{"formula": "CuVSe2", "sg": "No. 122", "xc": "r2SCAN+rVV10", "enthalpy of formation [eV per atom]": -0.56}
{"formula": "CsPF6", "sg": "No. 148", "xc": "r2SCAN", "enthalpy of formation [eV per atom]": -3.05, "experiment": "CsPF6 (Fm-3m): formation enthalpy = -2379 kJ/mol, or -3.082 eV/atom (298 K)"}
{"formula": "Cs5GdS4", "sg": "No. 137", "xc": "PBE", "enthalpy of formation [eV per atom]": -1.28}
{"formula": "double perovskite Y2NiRuO6", "xc": "r2SCAN", "enthalpy of formation [eV per atom]": -2.55}
{"formula": "RuTa2S2", "sg": "I4/mmm", "xc": "PBE", "enthalpy of formation [eV per atom]": -0.54}
{"formula": "TiNbCl", "sg": "No. 129", "xc": "r2SCAN+D4", "enthalpy of formation [eV per atom]": -0.77}
{"formula": "Na8MnO", "sg": "P-3m1", "xc": "r2SCAN", "enthalpy of formation [eV per atom]": -0.35}
{"formula": "LiCN", "sg": "No. 186", "xc": "HSE06", "enthalpy of formation [eV per atom]": -0.25, "experiment": "LiCN (Pnma): formation enthalpy = -121 kJ/mol"}
{"formula": "Na3BS3", "sg": "No. 155", "xc": "PBE", "enthalpy of formation [eV per atom]": -0.93}
{"formula": "RbAgF5", "sg": "No. 4", "xc": "r2SCAN", "enthalpy of formation [eV per atom]": -1.66}
{"formula": "LiAuF6", "sg": "No. 167", "xc": "r2SCAN", "enthalpy of formation [eV per atom]": -1.61}
{"formula": "CuGaS2", "sg": "No. 33", "xc": "PBE", "enthalpy of formation [eV per atom]": -0.58}
{"formula": "ScPt2Sn", "sg": "No. 194", "xc": "r2SCAN", "enthalpy of formation [eV per atom]": -1.01}
{"formula": "Li7Pr2C", "sg": "No. 10", "xc": "r2SCAN", "enthalpy of formation [eV per atom]": -0.03}
{"formula": "Ti4MnGa3", "sg": "No. 140", "case": "treated as non-magnetic", "xc": "r2SCAN", "enthalpy of formation [eV per atom]": -0.35}
{"formula": "Ca2Hf5O12", "sg": "P-1", "xc": "PBE", "enthalpy of formation [eV per atom]": -3.37}
{"formula": "LuBi(BO3)2", "sg": "P21/m", "xc": "r2SCAN", "enthalpy of formation [eV per atom]": -2.60}
{"formula": "KNa(NO3)2", "sg": "Pc", "xc": "r2SCANh", "enthalpy of formation [eV per atom]": -0.99}
{"formula": "Mn5FeSi2", "sg": "No. 115", "xc": "r2SCAN", "enthalpy of formation [eV per atom]": -0.22}
{"formula": "TiNI", "sg": "No. 59", "xc": "PBE", "enthalpy of formation [eV per atom]": -1.16}
{"formula": "ErRh3B2", "sg": "No. 191", "xc": "PBE", "enthalpy of formation [eV per atom]": -0.72}
{"formula": "W2Te3Se", "sg": "No. 31", "xc": "r2SCAN+rVV10", "enthalpy of formation [eV per atom]": -0.19}
{"formula": "Cs2GeIF5", "sg": "No. 174", "xc": "r2SCANh", "enthalpy of formation [eV per atom]": -2.63}
{"formula": "Cs2NaAgCl6", "sg": "No. 225", "xc": "r2SCAN", "enthalpy of formation [eV per atom]": -1.52}